formula, system, functional, remark, result
short-circuited CoSi2(001)/Hf0.5Zr0.5O2(001)/CoSi2(001) capacitor with a ferroelectric Pca2_1 film and Si-terminated electrodes, "8 cation planes thick, ordered alloy, fluorite-type CoSi2 strained to fit the film, abrupt single-domain model, polarization counted from cubic fluorite, with 1/2 O removed and 1/2 F added for each outermost cation at its top interface, polarized away from the top interface", PBEsol on r²SCAN+rVV10 geometries, the same calculation in HSE06 missed its lab check; the electrode is strained by up to 5.1%, electron barrier Φ_e at the interface with negative bound polarization charge 0.96 eV; φ_Bn at the interface where P points from the film into the electrode 1.28 eV; hole barrier height for polarization directed away from the interface 3.07 eV; φ_Bp at the interface where P points from the film into the electrode 2.75 eV
a shorted capacitor of polar (Pca21) Hf0.5Zr0.5O2 (001) between W(110) electrodes, "8 cation planes thick, ordered alloy, bcc W strained to fit the film, abrupt single-domain model, polarization counted from cubic fluorite, with Ti in place of the metal of the electrode's first plane at its top interface, polarized away from the top interface", PBEsol with a finer k-mesh on r²SCAN+rVV10 geometries, the same calculation in HSE06 missed its lab check, electron barrier Φ_e at the interface with negative bound polarization charge 0.95 eV; φ_Bn at the interface where P points from the film into the electrode 1.77 eV; hole barrier height for polarization directed away from the interface 3.11 eV; φ_Bp at the interface where P points from the film into the electrode 2.29 eV
short-circuited W(110)/ZrO2(001)/W(110) capacitor with a polar Pca2_1 film, "8 cation planes thick, bcc W strained to fit the film, abrupt single-domain model, polarization counted from cubic fluorite, with 1/2 O removed for each outermost cation at its top interface, polarized away from the top interface", HSE06 band edges on the r²SCAN+rVV10 line-up, this method missed its lab check, electron barrier Φ_e at the interface with negative bound polarization charge 1.79 eV; φ_Bn at the interface where P points from the film into the electrode 2.30 eV; hole barrier height for polarization directed away from the interface 3.76 eV; φ_Bp at the interface where P points from the film into the electrode 3.25 eV
a shorted capacitor of polar (Pca21) Hf0.5Zr0.5O2 (001) between Ta-ended TaN(111) electrodes, "8 cation planes thick, ordered alloy, rock-salt TaN strained to fit the film, abrupt single-domain model, polarization counted from cubic fluorite, with 1/2 O added for each outermost cation at its top interface, polarized toward the top interface", LDA on r²SCAN+rVV10 geometries, the same calculation in HSE06 missed its lab check; an electrode reconstructed, electron barrier Φ_e at the interface with negative bound polarization charge 0.80 eV; φ_Bn at the interface where P points from the film into the electrode 0.90 eV; hole barrier height for polarization directed away from the interface 3.21 eV; φ_Bp at the interface where P points from the film into the electrode 3.11 eV
wurtzite AlN(0001) thin-film capacitor with its top and bottom Cr(001) electrodes shorted together, "8-cation-layer monodomain film, abrupt interfaces, body-centered cubic chromium strained to match", PBEsol on r²SCAN+rVV10 geometries, the same calculation in HSE06 missed its lab check; sensitive to spin, electron barrier Φ_e at the interface with negative bound polarization charge 1.92 eV; φ_Bn at the interface where P points from the film into the electrode 1.94 eV; hole barrier height for polarization directed away from the interface 2.30 eV; φ_Bp at the interface where P points from the film into the electrode 2.29 eV
short-circuited TiC(111)/Hf0.5Zr0.5O2(001)/TiC(111) capacitor with a polar Pca2_1 film and Ti-terminated electrodes, "8 cation layers, ordered alloy, rock-salt TiC strained to match the film, abrupt interfaces, single domain, polarization referenced to cubic fluorite", r²SCAN+rVV10, the same calculation in HSE06 missed its lab check; the film became distorted at an interface, electron barrier Φ_e at the interface with negative bound polarization charge 0.82 eV; φ_Bn at the interface where P points from the film into the electrode 0.35 eV
short-circuited Mo(110)/HfO2(001)/Mo(110) capacitor with a polar Pca2_1 film, "8 cation planes thick, bcc Mo strained to fit the film, abrupt single-domain model, polarization counted from cubic fluorite, with 1 O removed for each outermost cation at its top interface, polarized toward the top interface", PBEsol on r²SCAN+rVV10 geometries, the same calculation in HSE06 missed its lab check, electron barrier Φ_e at the interface with negative bound polarization charge 1.46 eV; φ_Bn at the interface where P points from the film into the electrode 0.53 eV; hole barrier height for polarization directed away from the interface 2.87 eV; φ_Bp at the interface where P points from the film into the electrode 3.80 eV
ferroelectric orthorhombic (Pca2_1) Hf0.5Zr0.5O2(001) sandwiched between RuAl(110) electrodes under short-circuit conditions, "8 cation planes thick, ordered alloy, CsCl-type RuAl strained to fit the film, abrupt single-domain model, polarization counted from cubic fluorite, with 1 O removed for each outermost cation at its top interface, polarized toward the top interface", HSE06 band edges on the r²SCAN+rVV10 line-up, this method missed its lab check, electron barrier Φ_e at the interface with negative bound polarization charge 1.83 eV; φ_Bn at the interface where P points from the film into the electrode 0.77 eV; hole barrier height for polarization directed away from the interface 3.89 eV; φ_Bp at the interface where P points from the film into the electrode 4.96 eV
wurtzite AlN(0001) thin-film capacitor with its top and bottom Pt(111) electrodes shorted together, "8 cation planes thick, fcc Pt strained to fit the film, single domain, with 1/3 O added for each outermost cation at its top interface, polarized toward the top interface", PBEsol on r²SCAN+rVV10 geometries, the same calculation in HSE06 missed its lab check; an electrode reconstructed; an interface reacted, electron barrier Φ_e at the interface with negative bound polarization charge 2.95 eV; φ_Bn at the interface where P points from the film into the electrode 1.75 eV; hole barrier height for polarization directed away from the interface 1.23 eV; φ_Bp at the interface where P points from the film into the electrode 2.43 eV
short-circuited NiSi2(001)/ZrO2(001)/NiSi2(001) capacitor with a ferroelectric Pca2_1 film and Ni-terminated electrodes, "idealized single-domain stack with sharp interfaces, film of 8 cation planes, its in-plane lattice imposed on NiSi2 (CaF2 prototype), polarization taken as the change from cubic fluorite", LDA on r²SCAN+rVV10 geometries, the same calculation in HSE06 missed its lab check; the electrode is strained by up to 5.8%, φ_Bn at the interface where P points from the film into the electrode 2.44 eV; φ_Bp at the interface where P points from the film into the electrode 1.34 eV
a shorted capacitor of wurtzite Al0.86Sc0.14N (0001) between Ta-ended TaN(111) electrodes, "8 cation planes thick, ordered alloy with zigzag chains of the rarer cation, rock-salt TaN strained to fit the film, abrupt single-domain model", TASK on r²SCAN+rVV10 geometries, the same calculation in HSE06 missed its lab check; an electrode reconstructed, electron barrier Φ_e at the interface with negative bound polarization charge 2.11 eV; φ_Bn at the interface where P points from the film into the electrode 2.29 eV; hole barrier height for polarization directed away from the interface 2.41 eV; φ_Bp at the interface where P points from the film into the electrode 2.23 eV
ferroelectric orthorhombic (Pca2_1) Hf0.5Zr0.5O2(111) sandwiched between short-circuited Pt(111) electrodes, "6 cation planes thick, ordered alloy, fcc Pt strained to fit the film, abrupt single-domain model, polarization counted from cubic fluorite, with 1/2 O added and 1/2 H added for each outermost cation at its top interface, polarized away from the top interface", LDA on r²SCAN+rVV10 geometries, the same calculation in HSE06 missed its lab check; an electrode reconstructed, electron barrier Φ_e at the interface with negative bound polarization charge 2.52 eV; φ_Bn at the interface where P points from the film into the electrode 2.02 eV; hole barrier height for polarization directed away from the interface 1.44 eV; φ_Bp at the interface where P points from the film into the electrode 1.94 eV
wurtzite Al0.67Sc0.33N(0001) thin-film capacitor with its top and bottom Pt(111) electrodes shorted together, "8 cation planes thick, ordered alloy with zigzag chains of the rarer cation, fcc Pt strained to fit the film, single domain, with 1/3 F added for each outermost cation at its top interface, polarized away from the top interface", spin-polarized r²SCAN+rVV10 on geometries relaxed without spin, the same calculation in HSE06 missed its lab check; an interface reacted, electron barrier Φ_e at the interface with negative bound polarization charge 2.06 eV; φ_Bn at the interface where P points from the film into the electrode 2.20 eV; hole barrier height for polarization directed away from the interface 1.29 eV; φ_Bp at the interface where P points from the film into the electrode 1.15 eV
wurtzite ZnO(0001) slab between two RhAl(110) contacts held at equal potential, "8-cation-layer film, RhAl electrodes (CsCl structure) strained to the film's lattice, monodomain, sharp interfaces", HSE06 band edges on the r²SCAN+rVV10 line-up, "this method missed its lab check; the electrode is strained by up to 6.0%; carriers spilled into the film in r2SCAN+rVV10, so barriers and fields reflect a pinned band edge, not the interface", electron barrier Φ_e at the interface with negative bound polarization charge -0.55 eV; φ_Bn at the interface where P points from the film into the electrode 0.67 eV; hole barrier height for polarization directed away from the interface 3.10 eV; φ_Bp at the interface where P points from the film into the electrode 1.87 eV
short-circuited Re(0001)/HfO2(001)/Re(0001) capacitor with a polar Pca2_1 film, "single-domain film of 8 cation planes, atomically sharp contacts to hcp rhenium strained to match it, polarization with respect to the cubic fluorite phase", TASK on r²SCAN+rVV10 geometries, the same calculation in HSE06 missed its lab check; the electrode is strained by up to 5.3%, electron barrier Φ_e at the interface with negative bound polarization charge 1.91 eV; φ_Bn at the interface where P points from the film into the electrode 3.36 eV; hole barrier height for polarization directed away from the interface 4.00 eV; φ_Bp at the interface where P points from the film into the electrode 2.56 eV
short-circuited TiN(111)/Hf0.5Zr0.5O2(001)/TiN(111) capacitor with a polar Pca2_1 film and Ti-terminated electrodes, "10 cation layers, ordered alloy, rock-salt TiN strained to match the film, abrupt interfaces, single domain, polarization referenced to cubic fluorite", r²SCAN+rVV10, the same calculation in HSE06 missed its lab check; the film became distorted at an interface, φ_Bn at the interface where P points from the film into the electrode 0.41 eV
short-circuited Ru(0001)/Hf0.5Zr0.5O2(111)/Ru(0001) capacitor with a polar Pca2_1 film, "6 cation planes, ordered alloy film, hcp Ru strained in-plane to the film, monodomain with abrupt interfaces, P from cubic fluorite, top electrode's first atomic layer swapped entirely for Mo, up-polarized (toward the top interface)", r²SCAN+rVV10, the same calculation in HSE06 missed its lab check, electron barrier Φ_e at the interface with negative bound polarization charge 1.76 eV; φ_Bn at the interface where P points from the film into the electrode 1.29 eV; hole barrier height for polarization directed away from the interface 2.83 eV; φ_Bp at the interface where P points from the film into the electrode 3.30 eV
a shorted capacitor of polar (Pca21) ZrO2 (111) between Ru(0001) electrodes, "6 cation planes thick, hcp Ru strained to fit the film, abrupt single-domain model, polarization counted from cubic fluorite, with 1/2 O removed and 1/2 F added for each outermost cation at its top interface, polarized away from the top interface", HSE06 band edges on the r²SCAN+rVV10 line-up, this method missed its lab check, electron barrier Φ_e at the interface with negative bound polarization charge 1.82 eV; φ_Bn at the interface where P points from the film into the electrode 2.28 eV; hole barrier height for polarization directed away from the interface 3.69 eV; φ_Bp at the interface where P points from the film into the electrode 3.23 eV
shorted MIM capacitor with a wurtzite GaN(0001) layer and SrNbO3(001) electrodes (NbO2 termination), "8 cation planes (monodomain), cubic-perovskite SrNbO3 electrodes strained to the film", HSE06 band edges on the r²SCAN+rVV10 line-up, "this method missed its lab check; an interface reacted; sensitive to the k-mesh; in GaN, electron barriers came out too high and hole barriers too low", electron barrier Φ_e at the interface with negative bound polarization charge 1.07 eV; φ_Bn at the interface where P points from the film into the electrode 1.26 eV; hole barrier height for polarization directed away from the interface 2.19 eV; φ_Bp at the interface where P points from the film into the electrode 2.00 eV
short-circuited TiN(111)/ZrO2(001)/TiN(111) capacitor with a polar Pca2_1 film and Ti-terminated electrodes, "8 cation planes thick, rock-salt TiN strained to fit the film, abrupt single-domain model, polarization counted from cubic fluorite, with 1/2 O removed and 1/2 N added for each outermost cation at its top interface, polarized toward the top interface", RPBE on r²SCAN+rVV10 geometries, "the same calculation in HSE06 missed its lab check; a band edge is near the Fermi level in r2SCAN+rVV10, so carriers may spill into the film; electrons in the film probably pin an interface's barrier", electron barrier Φ_e at the interface with negative bound polarization charge 0.74 eV; φ_Bn at the interface where P points from the film into the electrode 0.16 eV; hole barrier height for polarization directed away from the interface 3.23 eV; φ_Bp at the interface where P points from the film into the electrode 3.81 eV
wurtzite-phase AlN (0001) layer between two grounded Ru (0001) contacts, "8 cation planes thick, hcp Ru strained to fit the film, abrupt single-domain model, with 1/3 N added for each outermost cation at its top interface, polarized away from the top interface", PBEsol with a finer k-mesh on r²SCAN+rVV10 geometries, the same calculation in HSE06 missed its lab check, electron barrier Φ_e at the interface with negative bound polarization charge 2.03 eV; φ_Bn at the interface where P points from the film into the electrode 2.68 eV; hole barrier height for polarization directed away from the interface 2.22 eV; φ_Bp at the interface where P points from the film into the electrode 1.56 eV
wurtzite Al0.75Y0.25N(0001) thin-film capacitor with its top and bottom Ni(111) electrodes shorted together, "8 cation layers thick, ordered alloy with minority cations in zigzag chains, fcc Ni strained to match the film, abrupt interfaces, single domain", HSE06 band edges on the r²SCAN+rVV10 line-up, this method missed its lab check, electron barrier Φ_e at the interface with negative bound polarization charge 1.54 eV; φ_Bn at the interface where P points from the film into the electrode 1.97 eV; hole barrier height for polarization directed away from the interface 2.48 eV; φ_Bp at the interface where P points from the film into the electrode 2.06 eV
wurtzite Ga0.67Sc0.33N(0001) thin-film capacitor with its top and bottom Pd(111) electrodes shorted together, "8 cation layers thick, ordered alloy with minority cations in zigzag chains, fcc Pd strained to match the film, abrupt interfaces, single domain", PBEsol on r²SCAN+rVV10 geometries, the same calculation in HSE06 missed its lab check, electron barrier Φ_e at the interface with negative bound polarization charge 1.96 eV; φ_Bn at the interface where P points from the film into the electrode 1.82 eV; hole barrier height for polarization directed away from the interface 1.08 eV; φ_Bp at the interface where P points from the film into the electrode 1.22 eV
short-circuited IrO2(100)/Hf0.5Zr0.5O2(001)/IrO2(100) capacitor with a polar Pca2_1 film and O-terminated electrodes, "8 cation planes thick, ordered alloy, rutile IrO2 strained to fit the film, abrupt single-domain model, polarization counted from cubic fluorite, with 1/2 O removed for each outermost cation at its top interface, polarized toward the top interface", PBEsol with a finer k-mesh on r²SCAN+rVV10 geometries, the same calculation in HSE06 missed its lab check; an electrode reconstructed; the film became distorted at an interface, electron barrier Φ_e at the interface with negative bound polarization charge 3.13 eV; φ_Bn at the interface where P points from the film into the electrode 1.42 eV; hole barrier height for polarization directed away from the interface 0.90 eV; φ_Bp at the interface where P points from the film into the electrode 2.61 eV